Q: What does r²SCAN+D4 give for perovskite LuGaO₃ (space group Pnma)?
A: The volume is 10.6 Å³/atom.

Q: What does r²SCAN give for ZrPtNi₄ (space group F4̄3m)?
A: The calculated band gap is 0.00 eV.

Task: estimate the PET-OMat-S (machine-learned potential) result for the (1 0 0) surface of ordered Mg₀.₂Cd₀.₈Se (space group I4̄) (9.6 Å film).
Answer: surface energy 0.54 J/m2

Q: What does r²SCAN give for Au substituting for V in V2GaC (space group P63/mmc) (1 in 16)?
A: The lattice constant a is 2.927 Å, the lattice constant c is 12.95 Å, the mean distance from the doped site to its 3 nearest neighbours is 2.427 Å and the change in volume per atom is 2.029 %.

Q: What does r²SCAN give for Ti₅Ni₆Al (space group Immm)?
A: The formation energy is -0.43 eV/atom.

Q: What does r²SCAN give for the Ta_Nb defect in FeNbF₆ (space group Fm3̄m) (1 in 4) (remark: doubtful: the run may have ended in a false, metastable or unconverged electronic or spin state)?
A: The density of states within about 0.4 eV of the Fermi level is 0.524 states/eV per atom and the spin polarisation near the Fermi level is -99.60 %.

Task: estimate the GGA-PBEsol result for the Hf_Sr defect (9-fold site) in n = 2 Ruddlesden–Popper Sr₃Ti₂O₇ (16.7% Hf) (remark: doubtful: the moment doesn't fit the electron count, so bands are partly filled on this k-mesh).
Answer: net spin moment of the cell 1.75 μB and largest spin moment on one atom 0.394 μB

Task: estimate the LDA result for Sr₂Cu₇AgAs₄ (space group C2/m) (close pair).
Answer: density of states within about 0.4 eV of the Fermi level 0.252 states/eV per atom

Q: What does r²SCAN+rVV10 give for ordered Ba₀.₅Sr₀.₅Tl₂S₂ (space group P2/m)?
A: The mean distance from Ba to its 6 nearest neighbours is 3.108 Å and the mean distance from Sr to its 6 nearest neighbours is 3.015 Å.

Q: What does r²SCAN give for ordered CuI₂Br₀.₅Cl₀.₅ (space group Pm)?
A: The hole mass (harmonic mean over directions) is 1.550 m_e, the shear modulus (Hill average) is 9.36 GPa, the Young's modulus (Hill average) is 23.94 GPa, the energy of mixing from CuI2Br and CuI2Cl in the P21/m structure is 1.877 meV/atom, the Poisson's ratio (Hill average) is 0.278 and the longitudinal speed of sound in a polycrystal is 2.491 km/s.

Q: What does vdW-DF2 give for the Va_Sr× defect (site 1 of 2) in Sr₂CaSnTe₄ (space group P2/m) (32-atom cell)?
A: The calculated widest gap near the Fermi level is 1.722 eV and the calculated gap between filled and empty levels is 0.000 eV.

Task: estimate the HSE06 result for the (0 1 0) surface of Mg₆S₅Se (space group C2/m) (16.6 Å film).
Answer: ionization energy 5.60 eV

Q: What does HSE06 give for the Fe_Ru defect in Sc₃Ru₂Co (space group C2/m) (1 in 8) (remark: doubtful: the cells may be in different spin or electronic states, so their differences needn't come from the stated change)?
A: The density of states within about 0.4 eV of the Fermi level is 0.439 states/eV per atom and the net spin moment of the cell is 4.62 μB.

Task: estimate the HSE06 result for Ca2IrPt3Si4 (space group P-4m2).
Answer: density of states within about 0.4 eV of the Fermi level 0.269 states/eV per atom

Q: What does mBEEF give for the (1 1 0) surface of Hf₂MoRu (space group P4/mmm) (4.6 Å film)?
A: The density of states within about 0.2 eV of the Fermi level is 1.043 states/eV per atom.

Q: What does TM give for the Ga_Si defect in GeSiCSn (space group Pmc2₁) (1 in 8) (remark: doubtful: it includes the strain energy of another functional's geometry)?
A: The substitution energy is 0.50 eV.

Q: What does OFR2 give for the F_B defect in AlB2-type TiB₂ (space group P6/mmm) (1 in 16)?
A: The density of states within about 0.4 eV of the Fermi level is 0.233 states/eV per atom.

Task: estimate the HISS result for the W_Ta defect (site 4 of 5) in Ta₅NbC₃ (space group P3m1) (1 in 20).
Answer: density of states within about 0.4 eV of the Fermi level 0.222 states/eV per atom

Task: estimate the r²SCAN result for Fe₃Pt₂Ni (space group P4/mmm).
Answer: calculated band gap 0.00 eV

Q: What does HSE06 give for the (112̄0) surface of Mo₂Ru₄CuAl (space group R3̄m) (4.3 Å film)?
A: The calculated band gap is 0.00 eV.

Task: estimate the r²SCAN+rVV10 result for Fe substituting for Ir in ZnIrF6 (space group R-3) (1 in 4).
Answer: net spin moment of the cell 9 μB and largest spin moment on one atom 4.195 μB

Task: estimate the r²SCAN result for the (101̄0) surface of NbMo₆ (space group R3̄) (3.4 Å film).
Answer: density of states within about 0.2 eV of the Fermi level 1.221 states/eV per atom

Q: What does HSE06 give for the Va_Al× defect in YSc₂Al (space group P4/mmm) (32-atom cell, from the pure elements) (remark: doubtful: it includes the strain energy of another functional's geometry)?
A: The formation energy is 3.49 eV.

Task: estimate the HSE06 result for a (100) film of ZrIn3 (about 11 Å thick, with Mg for the outermost In).
Answer: density of states within about 0.2 eV of the Fermi level 0.615 states/eV per atom

Task: estimate the GGA-PBEsol result for cubic BaTiO₃ (space group Pm3̄m).
Answer: highest zone-centre vibration of the computed cell 749.0 cm⁻¹

Q: What does SOGGA give for the Va_S× defect (site 3 of 6) in MgCd₂S₃ (space group Cm) (36-atom cell, from the pure elements)?
A: The formation energy is 2.78 eV.

Task: estimate the r²SCAN result for the Ta_Gd defect in fergusonite GdNbO₄ (1 in 4).
Answer: net spin moment of the cell 23 μB and largest spin moment on one atom 6.934 μB

Task: estimate the r²SCAN result for Al₄ZrSiO₁₀ (space group Amm2).
Answer: volume 10.2 Å³/atom

Task: estimate the r²SCAN result for Y₂HfP₃ (space group C2/m).
Answer: lattice constant a 6.725 Å, lattice constant b 3.883 Å, lattice constant c 9.593 Å, density 5.955 g/cm³, mean distance to the nearest neighbour 2.726 Å and mean distance from P to its 6 nearest neighbours 2.755 Å

Q: What does WC give for the (0 0 1) surface of W₆Mo (space group I4/mmm) (11.0 Å film)?
A: The calculated band gap is 0.00 eV.

Q: What does HSE06 give for the Ga_Zr defect (6-fold site) in hexagonal ZrO (1 in 18)?
A: The density of states within about 0.4 eV of the Fermi level is 0.143 states/eV per atom.

Task: estimate the r²SCAN result for the Va_Bi× defect in Sr₃Bi₂ (space group R3̄c) (30-atom cell).
Answer: net spin moment of the cell 1 μB and largest spin moment on one atom 0.051 μB